Computed values

According to DFT (PBEsol), P substituting for Se in Bi2O2Se (space group I4/mmm) (1 in 5) has a lattice parameter along the a axis of 3.857 Å, a lattice constant c of 12.21 Å, a mean distance between the dopant and its 20 nearest neighbours of 3.509 Å and a volume change per atom of -0.377 %.